First-principles data

Q: What does MEAM (force field) give for the (010) facet of Cr5Fe3 (Cmmm, orthorhombic) (7.9 Å slab)?
A: The surface energy σ is 2.28 J m-2.

Task: estimate the PET-OMAD-S (machine-learned potential) result for the (010) facet of Y2ScAu (Imm2, orthorhombic) (12.7 Å slab).
Answer: surface energy σ 0.86 J m-2

Q: What does GGA-PBEsol give for the (11-20) facet of BaRh2In (R-3m, rhombohedral) (9.2 Å slab)?
A: The surface energy σ is 1.06 J m-2.

Q: What does MACE-MPA-0 (machine-learned potential) give for the (110) facet of USb (Pm-3m, cubic) (15.6 Å slab)?
A: The surface energy σ is 0.74 J m-2.